MgBi2TiO6 in R-3, (0001) in-plane biaxial strain of +1.5%; PBEsol; energy relative to the unstrained cell: 4.234 meV/atom; mean in-plane stress, positive in tension: 3.855 GPa